Relaxed structures from a DFT study of interstitial N near the interface of SiO2 on Si3N4

They can include metastable forms and reference structures, such as a clean host or a free molecule. Learned potentials proposed many of the starting structures, and made any amorphous part.

A periodic cell (H11N82O75Si97, charge -1), relaxed in r2SCAN:
265
Lattice="11.3 0 0 0 11.3 0 0.0291 0.0511 25.4063" pbc="T T T"
O 6.321 10.165 0.121
Si 6.893 8.645 0.225
N 1.845 6.51 0.329
Si 3.237 9.757 0.301
O 10.539 10.605 0.306
O 9.024 5.929 0.356
N 10.746 7.889 0.402
Si 9.667 2.268 0.667
O 5.013 5.948 0.778
N 4.214 8.39 0.791
O 11.12 2.965 0.916
N 1.704 9.293 0.883
Si 1.189 2.031 1.042
Si 6.148 4.829 1.078
N 3.801 11.166 1.087
N 8.339 3.12 1.261
Si 3.511 3.855 1.312
Si 5.535 10.933 1.275
Si 10.042 6.649 1.392
N 6.298 1.061 1.6
O 2.592 2.561 1.647
N 5.12 3.536 1.711
N 9.294 0.885 1.8
N 6.655 7.982 1.805
Si 10.656 11.142 1.872
N 11.258 5.548 1.952
Si 1.58 6.17 1.953
Si 7.808 1.62 2.051
N 0.718 0.89 2.191
N 2.757 4.989 2.329
N 7.144 5.309 2.414
Si 5.058 8.43 2.356
Si 1.348 9.213 2.592
Si 5.55 2.177 2.715
Si 8.082 3.924 2.775
N 11.019 9.787 2.844
N 5.24 10.067 2.786
Si 7.427 6.954 2.94
N 9.184 7.146 2.875
Si 3.789 11.027 2.892
H 10.303 9.076 2.957
N 1.535 7.561 3.079
N 7.117 2.576 3.383
Si 11.042 4.653 3.396
H 3.663 6.886 3.441
N 2.429 10.186 3.546
N 4.337 1.275 3.608
N 0.918 3.438 3.702
N 9.556 3.908 3.669
N 4.432 7.498 3.663
Si 0.736 1.703 3.808
Si 2.428 4.243 3.84
H 9.753 1.891 4.078
N 10.49 1.285 4.401
Si 9.705 6.775 4.519
N 11.202 6.031 4.591
N 6.849 7.395 4.561
Si 1.392 6.921 4.734
N 2.433 5.644 4.753
N 1.97 1.144 4.883
N 3.498 3.514 4.953
Si 3.538 1.843 5.083
H 7.588 2.551 5.09
N 8.512 5.601 5.105
Si 5.259 7.233 5.147
Si 1.922 10.722 5.149
Si 9.197 4.109 5.403
Si 10.29 0.326 5.748
N 0.339 10.414 5.677
N 8.251 2.802 5.836
N 9.294 7.825 5.821
Si 7.821 6.881 5.904
Si 3.364 4.961 5.959
N 4.891 5.7 5.99
N 1.893 7.657 6.243
N 8.92 10.696 6.201
H 11.1 4.951 6.345
N 3.075 10.165 6.335
N 5.068 8.291 6.539
N 10.368 4.304 6.606
N 4.116 1.513 6.655
Si 3.367 8.523 6.837
Si 9.264 9.123 6.876
H 5.489 10.635 6.958
N 10.697 0.878 7.282
Si 4.168 11.175 7.255
Si 7.601 2.645 7.375
N 2.409 5.069 7.428
Si 5.824 5.318 7.402
N 7.03 6.599 7.375
Si 0.293 10.638 7.389
N 6.908 1.067 7.465
N 6.136 3.624 7.491
Si 7.916 10.972 7.63
N 7.662 9.219 7.68
Si 1.899 6.715 7.773
Si 6.327 8.168 7.846
Si 4.848 2.478 7.948
N 10.698 9.281 7.96
N 1.52 0.175 8.216
Si 10.391 3.804 8.215
N 0.723 3.104 8.312
N 3.202 7.658 8.355
Si 0.445 1.467 8.467
N 8.964 2.837 8.459
N 5.958 1.312 8.579
Si 2.179 3.908 8.711
N 4.943 5.519 8.842
N 0.626 6.909 8.939
N 3.954 10.893 8.972
N 3.55 2.911 9.056
N 8.695 11.295 9.114
Si 0.176 8.55 9.296
Si 4.326 6.97 9.471
N 5.64 8.093 9.472
Si 9.247 1.563 9.574
N 10.3 4.843 9.569
H 5.263 4.885 9.562
Si 2.369 10.991 9.593
Si 5.282 0.341 9.829
N 1.552 9.512 9.924
N 10.894 1.287 9.976
H 9.464 4.733 10.121
N 1.794 4.778 10.18
Si 0.322 5.693 10.204
N 6.449 10.507 10.287
Si 7.943 11.209 10.638
N 2.085 1.066 10.75
Si 3.505 2.163 10.754
N 10.772 8.581 10.867
Si 5.874 9.046 10.882
N 8.298 1.624 10.983
N 4.825 1.277 11.065
N 3.856 6.484 11.07
H 8.714 6.854 11.12
Si 0.441 0.885 11.399
Si 2.923 5.018 11.441
Si 1.004 9.184 11.5
N 11.168 6.187 11.841
Si 9.903 7.419 11.771
N 3.554 3.495 11.892
N 4.447 9.148 11.922
O 7.022 8.678 12.005
N 8.636 10.784 12.2
Si 3.704 7.645 12.336
N 0.72 10.646 12.302
N 1.96 8.033 12.432
Si 8.96 1.202 12.485
N 10.652 1.655 12.622
O 2.219 5.472 12.848
O 5.58 4.719 12.999
Si 1.098 6.62 12.97
Si 7.4 9.944 13.009
N 6.054 11.054 13.098
N 9.585 8.098 13.316
Si 4.551 10.26 13.295
Si 4.481 3.537 13.363
H 10.147 8.933 13.464
O 3.136 11.042 13.491
O 7.97 1.657 13.707
O 5.332 2.263 13.831
N 4.607 7.056 13.783
Si 1.562 10.733 13.78
O 7.42 6.73 13.942
Si 6.446 1.145 14.012
Si 5.959 5.966 13.954
Si 0.046 1.939 14.136
O 1.147 3.118 14.194
O 0.748 6.873 14.548
Si 8.387 7.93 14.526
O 0.852 0.611 14.601
O 3.549 3.816 14.72
O 1.333 9.449 14.719
N 7.559 9.434 14.66
N 4.801 9.57 14.906
O 10.235 2.263 15.25
Si 4.452 7.949 15.252
Si 2.183 3.316 15.441
O 6.135 5.188 15.382
O 6.392 0.515 15.53
Si 1.435 8.033 15.468
Si 6.261 10.179 15.63
O 2.968 7.679 15.817
O 9.097 7.759 15.973
O 2.366 1.883 16.249
O 5.537 7.433 16.376
O 1.446 4.364 16.493
Si 10.218 1.998 16.833
Si 6.252 6.017 16.756
O 10.396 5.743 16.865
O 0.762 8.209 16.924
O 8.723 1.538 17.163
O 0.048 0.938 17.27
Si 9.241 6.799 17.257
O 6.145 9.939 17.255
Si 1.656 0.887 17.363
Si 0.144 4.66 17.446
O 7.742 6.165 17.391
O 1.948 10.564 17.469
O 10.561 3.332 17.657
O 5.403 5.167 17.799
Si 1.199 9.249 18.101
O 4.653 2.791 18.353
Si 7.938 1.795 18.538
O 7.243 3.261 18.559
Si 5.816 10.763 18.612
O 6.804 0.708 18.726
O 2.233 1.554 18.733
Si 5.765 3.912 18.73
O 9.645 7.523 18.67
O 11.086 9.724 18.749
O 4.356 0.152 18.753
O 0.557 5.161 18.916
Si 3.804 1.636 19.113
O 2.088 8.41 19.202
Si 9.966 8.862 19.542
O 9.017 1.525 19.706
O 8.556 9.612 19.765
O 6.02 9.848 19.947
O 5.724 4.587 20.197
O 3.846 6.574 20.212
Si 0.735 5 20.509
Si 2.516 7.486 20.483
O 3.915 2.119 20.654
O 1.835 3.827 20.703
Si 7.366 9.859 20.853
O 1.331 6.457 20.958
O 10.595 8.752 21.05
Si 4.841 5.612 21.084
Si 8.962 1.006 21.235
O 10.655 4.568 21.302
Si 3.128 3.255 21.49
O 7.664 11.337 21.506
O 10.245 0.082 21.578
O 2.905 8.48 21.717
O 8.965 2.418 22.038
O 3.975 4.557 21.97
O 5.815 6.527 21.969
O 7.287 8.714 21.998
Si 10.845 9.978 22.113
O 1.127 10.283 22.336
Si 10.049 3.559 22.462
O 2.662 2.466 22.795
Si 6.831 7.406 22.863
O 11.295 2.686 22.986
Si 2.202 9.238 22.95
O 8.117 6.494 23.264
O 10.139 9.495 23.479
Si 1.416 2.946 23.671
O 9.347 4.332 23.704
O 1.46 4.629 23.745
O 1.291 8.181 23.782
O 3.7 6.561 23.976
O 3.229 9.866 24.051
Si 8.351 5.38 24.434
N 6.133 7.801 24.375
Si 2.561 5.523 24.562
H 9.577 1.828 24.703
O 1.526 1.878 24.887
O 6.934 4.79 25.008
Si 4.721 7.187 25.115
Si 9.984 9.292 25.07
O 3.38 4.259 25.167
O 8.465 8.908 25.333
Si 1.105 8.022 25.377

A periodic cell (H11N82O75Si97, charge -1), relaxed in r2SCAN:
265
Lattice="11.3 0 0 0 11.3 0 0.0291 0.0511 25.4063" pbc="T T T"
O 6.314 10.174 0.081
Si 6.871 8.652 0.223
O 8.996 5.941 0.338
N 1.833 6.53 0.323
Si 3.213 9.764 0.278
O 10.501 10.613 0.308
N 10.725 7.894 0.384
Si 9.654 2.278 0.658
O 4.988 5.97 0.774
N 4.198 8.414 0.797
N 1.675 9.303 0.849
O 11.099 2.986 0.907
Si 1.164 2.046 1.035
N 3.78 11.195 1.014
Si 6.121 4.851 1.06
N 8.316 3.13 1.221
Si 5.516 10.968 1.208
Si 3.478 3.88 1.303
Si 10.026 6.649 1.371
N 6.276 1.1 1.521
O 2.573 2.573 1.615
N 5.093 3.565 1.682
N 9.278 0.904 1.809
N 6.637 8.004 1.813
N 11.24 5.542 1.899
Si 10.634 11.154 1.871
Si 7.783 1.632 2.013
Si 1.556 6.196 1.954
N 0.687 0.911 2.184
N 2.728 5.009 2.318
N 7.13 5.317 2.39
Si 5.054 8.483 2.368
Si 1.32 9.212 2.563
Si 5.531 2.203 2.653
Si 8.062 3.924 2.742
N 5.231 10.136 2.73
N 10.997 9.8 2.845
Si 3.763 11.075 2.812
Si 7.419 6.958 2.931
N 9.172 7.15 2.856
H 10.283 9.085 2.943
N 1.49 7.571 3.085
N 7.089 2.578 3.347
Si 11.017 4.627 3.334
N 2.411 10.222 3.448
N 4.305 1.325 3.53
N 9.537 3.867 3.625
H 3.478 7.303 3.6
N 0.918 3.446 3.683
N 4.436 7.602 3.714
Si 0.743 1.713 3.806
Si 2.402 4.309 3.844
H 9.736 1.775 4.093
N 10.526 1.271 4.459
N 11.161 5.953 4.513
Si 9.704 6.752 4.493
N 6.867 7.382 4.559
N 2.425 5.713 4.752
Si 1.285 6.918 4.793
N 1.998 1.146 4.852
N 3.48 3.576 4.946
Si 3.531 1.913 5.002
H 7.578 2.532 5.049
N 8.512 5.577 5.083
Si 1.993 10.692 5.087
Si 5.279 7.284 5.176
Si 9.201 4.079 5.359
H 5.695 10.868 5.532
N 0.45 10.427 5.739
Si 10.398 0.305 5.811
N 8.236 2.777 5.803
N 9.334 7.803 5.835
Si 7.851 6.859 5.901
Si 3.36 5.033 5.951
N 4.902 5.747 6.005
N 3.232 10.149 6.132
H 11.09 4.929 6.305
N 1.482 7.659 6.262
N 9.015 10.683 6.267
N 4.258 1.538 6.511
Si 4.64 11.16 6.507
N 10.376 4.258 6.563
N 5.31 8.315 6.591
Si 9.402 9.096 6.924
N 10.826 0.848 7.344
Si 7.59 2.622 7.339
Si 3.894 8.987 7.285
N 2.437 5.15 7.432
Si 5.846 5.309 7.387
N 7.122 6.532 7.406
N 6.886 1.015 7.473
N 6.131 3.601 7.478
Si 0.48 10.657 7.452
Si 1.905 6.867 7.669
Si 7.994 10.939 7.667
N 7.827 9.179 7.789
Si 4.844 2.446 7.892
Si 6.499 8.122 7.907
N 10.825 9.331 8.038
N 4.73 10.34 8.049
Si 10.404 3.799 8.182
N 0.732 3.114 8.327
N 3.283 7.735 8.327
N 1.661 0.231 8.394
N 8.948 2.842 8.435
N 5.962 1.331 8.643
Si 0.474 1.481 8.568
Si 2.182 3.963 8.651
N 4.963 5.5 8.831
N 3.528 2.896 8.991
N 0.776 6.98 9.037
N 8.64 0.051 9.179
Si 0.302 8.594 9.364
Si 5.243 11.262 9.352
N 10.363 4.865 9.516
Si 4.365 6.958 9.456
N 5.736 8.027 9.532
Si 9.18 1.626 9.617
H 5.342 4.909 9.561
H 9.44 5.127 9.833
Si 2.344 11.173 9.914
N 10.808 1.321 10.028
N 1.704 9.582 10.067
N 1.825 4.733 10.176
Si 0.389 5.71 10.183
N 3.942 0.5 10.269
N 6.369 10.516 10.362
Si 3.315 2.108 10.607
Si 7.848 11.274 10.67
N 10.857 8.612 10.919
Si 5.904 8.995 10.935
N 1.84 1.295 10.958
N 8.201 1.692 11.028
N 3.897 6.443 11.06
H 8.789 6.901 11.092
Si 2.996 4.955 11.38
Si 0.267 0.942 11.504
Si 1.057 9.197 11.593
N 3.709 3.381 11.771
N 11.211 6.173 11.836
Si 9.973 7.432 11.784
O 7.066 8.675 12.042
N 4.478 9.075 11.967
N 8.565 10.841 12.222
Si 3.729 7.577 12.351
N 0.67 10.665 12.368
Si 8.85 1.25 12.536
N 2.005 7.99 12.482
N 10.525 1.675 12.717
O 2.277 5.381 12.798
O 5.582 4.665 13.021
Si 1.154 6.547 12.962
Si 7.38 9.953 13.039
N 5.993 11.042 13.103
Si 4.467 3.496 13.346
N 9.597 8.09 13.334
Si 4.522 10.189 13.333
H 10.179 8.902 13.523
O 3.112 10.996 13.507
O 7.88 1.668 13.783
O 5.248 2.175 13.783
N 4.61 6.986 13.807
Si 1.524 10.737 13.832
O 7.418 6.707 13.941
Si 5.972 5.917 13.974
Si 6.38 1.099 14.07
Si 11.291 1.94 14.197
O 1.125 3.089 14.192
O 0.788 6.802 14.541
Si 8.38 7.913 14.526
O 0.797 0.605 14.656
O 3.52 3.776 14.684
O 1.312 9.419 14.732
N 7.539 9.423 14.681
N 4.786 9.511 14.932
O 10.217 2.315 15.32
Si 4.445 7.885 15.269
Si 2.161 3.285 15.441
O 6.169 5.137 15.395
Si 1.43 7.99 15.465
O 6.319 0.467 15.574
Si 6.232 10.123 15.675
O 2.961 7.639 15.833
O 9.068 7.733 15.982
O 2.356 1.859 16.253
O 5.543 7.383 16.382
O 1.427 4.33 16.494
Si 6.261 5.97 16.771
Si 10.2 2.007 16.897
O 10.387 5.721 16.863
O 0.744 8.176 16.913
O 8.7 1.536 17.182
O 0.029 0.937 17.3
Si 9.233 6.776 17.268
O 6.115 9.887 17.293
Si 1.638 0.868 17.375
O 7.741 6.127 17.415
Si 0.139 4.651 17.465
O 1.921 10.544 17.457
O 10.554 3.33 17.732
O 5.385 5.129 17.796
Si 1.173 9.224 18.09
O 4.633 2.764 18.363
Si 7.91 1.774 18.557
O 7.217 3.238 18.583
Si 5.79 10.736 18.642
O 6.779 0.68 18.721
O 2.216 1.533 18.742
Si 5.739 3.888 18.75
O 9.632 7.505 18.676
O 11.06 9.703 18.73
O 4.331 0.128 18.775
O 0.573 5.183 18.914
Si 3.783 1.616 19.133
O 2.067 8.391 19.186
Si 9.947 8.851 19.545
O 8.998 1.501 19.71
O 8.533 9.597 19.766
O 6 9.835 19.978
O 5.701 4.58 20.203
O 3.825 6.561 20.196
Si 0.724 5.002 20.512
Si 2.5 7.477 20.476
O 3.895 2.113 20.666
O 1.82 3.824 20.698
Si 7.357 9.85 20.87
O 1.317 6.456 20.968
O 10.583 8.752 21.046
Si 4.819 5.613 21.087
Si 8.951 1.001 21.246
O 10.633 4.57 21.283
Si 3.108 3.255 21.499
O 7.654 11.331 21.514
O 10.237 0.081 21.575
O 2.896 8.48 21.693
O 8.946 2.421 22.029
O 3.954 4.56 21.972
O 5.79 6.54 21.959
O 7.281 8.711 22.012
Si 10.836 9.978 22.114
O 1.119 10.28 22.319
Si 10.029 3.565 22.453
O 2.642 2.472 22.802
Si 6.807 7.404 22.87
Si 2.189 9.228 22.933
O 11.28 2.697 22.964
O 8.093 6.488 23.247
O 10.125 9.505 23.476
Si 1.391 2.959 23.672
O 9.326 4.335 23.692
O 1.435 4.643 23.734
O 1.267 8.172 23.753
O 3.678 6.58 23.968
O 3.221 9.848 24.026
Si 8.326 5.381 24.424
N 6.11 7.802 24.377
Si 2.536 5.542 24.555
H 9.582 1.816 24.7
O 1.481 1.88 24.876
O 6.902 4.803 24.987
Si 4.69 7.206 25.118
Si 9.96 9.297 25.068
O 3.355 4.277 25.154
O 8.443 8.901 25.32
Si 1.082 8.027 25.353

A periodic cell (H11N82O75Si97, charge -2, net moment 1 μB), relaxed in r2SCAN:
265
Lattice="11.3 0 0 0 11.3 0 0.0291 0.0511 25.4063" pbc="T T T"
O 6.323 10.123 0.096
Si 6.891 8.604 0.223
N 1.818 6.467 0.307
Si 3.237 9.703 0.275
O 10.523 10.583 0.293
O 9.001 5.927 0.366
N 10.736 7.858 0.391
Si 9.656 2.249 0.665
O 5.014 5.91 0.767
N 4.208 8.341 0.779
N 1.693 9.245 0.838
O 11.11 2.953 0.874
Si 1.173 2.014 1.025
N 3.802 11.123 1.028
Si 6.149 4.795 1.085
Si 5.535 10.9 1.243
N 8.335 3.102 1.269
Si 3.5 3.835 1.311
Si 10.03 6.631 1.408
N 6.298 1.031 1.562
O 2.576 2.539 1.624
N 5.113 3.503 1.691
N 9.284 0.861 1.792
N 6.657 7.944 1.799
Si 1.564 6.142 1.943
Si 10.645 11.119 1.862
Si 7.797 1.593 2.044
N 11.238 5.526 1.955
N 0.683 0.885 2.171
N 2.745 4.978 2.312
Si 5.055 8.387 2.348
N 7.137 5.281 2.427
Si 1.333 9.154 2.552
Si 5.535 2.138 2.687
N 5.226 10.029 2.747
Si 8.071 3.892 2.792
N 11.009 9.751 2.817
Si 3.769 10.985 2.827
N 9.184 7.13 2.894
Si 7.428 6.93 2.958
H 10.283 9.055 2.951
N 1.547 7.516 3.073
N 7.099 2.534 3.374
Si 11.027 4.65 3.418
H 3.691 6.817 3.434
N 2.39 10.173 3.449
N 4.324 1.208 3.528
N 0.907 3.438 3.688
N 9.536 3.904 3.692
N 4.438 7.459 3.654
Si 0.707 1.71 3.79
Si 2.435 4.24 3.834
H 9.724 1.873 4.126
N 10.479 1.279 4.425
N 11.213 6.021 4.6
Si 9.724 6.785 4.558
N 6.852 7.385 4.567
N 1.954 1.12 4.808
N 3.562 3.458 4.802
N 2.475 5.578 4.819
Si 1.441 6.86 4.758
Si 3.527 1.808 4.979
H 7.574 2.528 5.124
Si 1.885 10.698 5.053
N 8.541 5.615 5.158
Si 5.255 7.192 5.153
Si 9.189 4.097 5.435
N 0.34 10.425 5.693
Si 10.316 0.356 5.811
N 9.294 7.871 5.839
N 8.248 2.773 5.858
Si 7.826 6.904 5.926
Si 3.441 4.771 6.041
N 4.916 5.671 5.975
N 3.063 10.1 6.146
N 1.88 7.652 6.243
H 5.619 10.671 6.19
N 8.92 10.761 6.268
H 11.134 4.879 6.369
N 4.142 1.448 6.519
N 5.065 8.277 6.534
N 10.379 4.255 6.621
Si 3.362 8.513 6.835
Si 4.351 11.058 6.806
Si 9.285 9.171 6.916
N 10.8 0.875 7.331
Si 7.583 2.652 7.41
N 2.321 5.062 7.418
Si 5.83 5.309 7.397
N 7.031 6.62 7.392
Si 0.396 10.669 7.414
N 6.191 3.646 7.524
N 6.824 1.096 7.553
N 7.641 9.248 7.692
Si 7.87 11.002 7.665
Si 4.692 2.6 7.795
Si 1.881 6.693 7.755
Si 6.314 8.176 7.847
N 10.754 9.331 7.986
Si 10.393 3.774 8.244
N 1.622 0.202 8.326
N 3.207 7.612 8.336
N 0.697 3.09 8.391
N 4.212 10.447 8.424
N 8.968 2.809 8.469
N 5.786 1.408 8.6
Si 0.475 1.451 8.593
Si 2.143 3.933 8.711
N 4.952 5.517 8.846
N 0.612 6.934 8.931
N 3.449 2.881 9.053
N 8.617 11.302 9.159
Si 0.266 8.578 9.294
Si 2.749 10.765 9.361
Si 5.115 0.157 9.508
Si 4.337 6.965 9.466
N 5.65 8.1 9.492
Si 9.22 1.559 9.607
N 10.326 4.824 9.592
H 5.28 4.877 9.558
N 1.749 9.456 9.893
N 10.828 1.2 10.015
H 9.422 4.935 10.025
N 1.839 4.856 10.165
Si 0.344 5.714 10.196
N 3.724 0.542 10.422
N 6.301 10.61 10.351
Si 3.155 2.175 10.72
Si 7.827 11.285 10.652
N 10.891 8.681 10.871
Si 5.848 9.064 10.893
N 8.207 1.684 10.993
N 3.921 6.492 11.082
H 8.799 7.015 11.053
N 1.671 1.999 11.346
Si 3.01 5.003 11.389
Si 0.354 1.082 11.502
Si 1.13 9.273 11.473
N 3.835 3.511 11.743
Si 9.988 7.528 11.749
N 11.195 6.246 11.824
O 7.025 8.722 11.988
N 4.458 9.134 11.969
N 0.824 10.753 12.239
N 8.55 10.842 12.195
Si 3.733 7.625 12.353
N 2.014 8.055 12.445
Si 8.848 1.251 12.511
N 10.486 1.676 12.705
O 2.267 5.45 12.796
Si 1.152 6.622 12.931
Si 7.362 9.976 13.011
O 5.669 4.713 13.061
N 5.994 11.082 13.102
Si 4.508 3.568 13.324
N 9.615 8.179 13.303
Si 4.527 10.24 13.336
H 10.183 9.004 13.48
O 3.159 11.075 13.565
O 7.875 1.694 13.751
O 5.255 2.231 13.796
N 4.633 7.037 13.819
Si 1.562 10.812 13.759
O 7.457 6.77 13.935
Si 6.01 5.983 13.983
Si 6.38 1.146 14.057
Si 11.281 1.992 14.147
O 1.059 3.192 14.24
O 0.777 6.882 14.511
Si 8.418 7.976 14.507
O 0.817 0.667 14.589
O 3.523 3.832 14.661
O 1.298 9.501 14.681
N 7.552 9.465 14.661
N 4.808 9.554 14.939
O 10.191 2.292 15.293
Si 4.448 7.935 15.275
Si 2.167 3.342 15.416
O 6.211 5.224 15.419
Si 1.421 8.078 15.415
O 6.334 0.513 15.568
Si 6.256 10.171 15.657
O 2.947 7.719 15.806
O 9.112 7.783 15.963
O 2.375 1.903 16.22
O 5.505 7.433 16.432
O 1.468 4.376 16.522
Si 6.274 6.043 16.795
Si 10.219 2.008 16.862
O 10.397 5.748 16.857
O 0.738 8.246 16.877
O 8.737 1.513 17.208
Si 9.263 6.827 17.249
Si 1.672 0.901 17.331
O 0.063 0.955 17.276
O 6.18 9.929 17.284
Si 0.148 4.669 17.448
O 7.757 6.223 17.434
O 1.961 10.574 17.445
O 10.564 3.342 17.688
O 5.437 5.158 17.82
Si 1.201 9.258 18.066
O 4.691 2.771 18.341
Si 7.953 1.782 18.577
O 7.271 3.255 18.593
Si 5.833 10.752 18.636
O 2.259 1.558 18.703
Si 5.788 3.898 18.743
O 9.684 7.546 18.659
O 11.105 9.749 18.744
O 4.369 0.136 18.762
O 6.809 0.705 18.768
O 0.542 5.181 18.921
Si 3.822 1.629 19.099
O 2.08 8.388 19.16
Si 9.991 8.88 19.537
O 9.032 1.509 19.742
O 8.572 9.613 19.776
O 6.034 9.834 19.968
O 5.72 4.563 20.211
O 3.839 6.554 20.186
Si 2.509 7.471 20.45
Si 0.725 4.995 20.509
O 3.918 2.122 20.637
O 1.822 3.814 20.686
Si 7.383 9.841 20.871
O 1.331 6.448 20.955
O 10.62 8.756 21.041
Si 4.828 5.6 21.076
Si 8.968 0.994 21.271
O 10.648 4.559 21.308
Si 3.115 3.244 21.476
O 7.674 11.316 21.535
O 10.254 0.077 21.61
O 2.901 8.47 21.676
O 3.954 4.55 21.959
O 5.803 6.523 21.952
O 7.306 8.684 22.001
O 8.952 2.412 22.062
Si 10.858 9.967 22.125
O 1.138 10.27 22.346
Si 10.049 3.548 22.474
O 2.655 2.437 22.771
Si 6.831 7.376 22.861
Si 2.203 9.197 22.932
O 11.294 2.659 22.968
O 8.109 6.45 23.251
O 10.144 9.46 23.474
Si 1.415 2.915 23.66
O 9.368 4.323 23.724
O 1.461 4.597 23.718
O 1.283 8.132 23.744
O 3.696 6.525 23.966
O 3.245 9.802 24.023
Si 8.349 5.358 24.446
N 6.132 7.761 24.369
Si 2.554 5.488 24.552
H 9.545 1.808 24.702
O 1.52 1.845 24.869
O 6.936 4.757 25.009
Si 4.719 7.145 25.107
Si 9.979 9.263 25.067
O 3.37 4.226 25.158
Si 1.089 7.977 25.343
O 8.459 8.873 25.309
